Calculated properties

| Compound | Space group | Case | Theory | Result |
|---|---|---|---|---|
| Mo₂GaC MAX phase | P6₃/mmc | silver-on-molybdenum substitution, 25% Ag-doped | r²SCAN+SOC | density of states within about 0.4 eV of the Fermi energy 0.569 states/eV per atom |
| Ti₆MoCu | I4/mmm | neutral molybdenum-site vacancy, supercell size: 32 atoms | DFT-HSE06 | density of states within about 0.4 eV of the Fermi energy 0.936 states/eV per atom |
| cementite (Fe₃C) | - | - | r²SCAN+rVV10 | density of states within about 0.4 eV of the Fermi energy 0.574 states/eV per atom; degree of spin polarisation around E_F -39.21 %; largest on-site spin moment 2.515 Bohr magnetons |
| Pt₄Cu₂Al₉ | P3m1 | neutral aluminum-site vacancy (site 8 of 9), supercell size: 45 atoms | DFT-PBEsol | density of states within about 0.4 eV of the Fermi energy 0.220 states/eV per atom |